According to SevenNet-l3i5 (machine-learned potential), Sr2CdO3 (Imm2) (+2.4% biaxial strain in the (001) plane) has a cell volume per atom of 17.1 Å3/atom.